Calculated properties

formula	space group	case	method	Seebeck coefficient S at T = 300 K and doping concentration 1e+18 cm⁻³ [μV/K]	Seebeck coefficient S at T = 300 K and doping concentration 1e+19 cm⁻³ [μV/K]	Seebeck coefficient S at T = 300 K and doping concentration 1e+20 cm⁻³ [μV/K]	Seebeck coefficient S at T = 300 K and doping concentration 1e+21 cm⁻³ [μV/K]
SrGaNbO5 (strontium gallium niobium oxide)	#15	n-type conduction	HSE06 with spin–orbit coupling	-516	-322	-154	-79
BaLa2ZnS5 (barium lanthanum zinc sulfide)	#140	n-type conduction	r2SCAN with spin–orbit coupling	-426	-234	-84	-24
Sr2CaO3 (strontium calcium oxide)	#70	hole transport	HSE06 with spin–orbit coupling	656	459	273	138
benitoite-type BaO9Si4	-	hole transport	HSE06 with spin–orbit coupling	688	489	291	101